{"formula": "EuFe₄P₁₂", "sg": "Im3̄", "case": "(110) slab, top layer P, then 2 P", "xc": "DFT (r2SCAN)", "E_vac − EF [eV]": 4.57}
{"formula": "Zr₃Ga₂", "sg": "P4/mbm", "case": "(110) slab, top layer Ga, then Zr₂Ga₂", "xc": "DFT (r2SCAN)", "E_vac − EF [eV]": 4.56}
{"formula": "CaWO4", "sg": "I41/a", "xc": "DFT (r2SCAN)", "energy above the ground-state hull [meV/atom]": 0.0, "cohesive energy [eV per atom]": 6.44, "D_calc [g/cc]": 6.13, "energy of formation including the spin-orbit interaction [eV per atom]": -2.867, "experiment": "density = 6.1 g/cm³ (scheelite, synthetic), formation enthalpy = -387 kcal/mol, or -2.8 eV/atom (298 K)"}
{"formula": "cubic K₂Sn₂O₃", "case": "(110) slab, top layer a half layer of O, then O and K₂Sn₂, from the bulk band edges", "xc": "hybrid DFT (HSE06)", "conduction band minimum below the vacuum level [eV]": 2.02}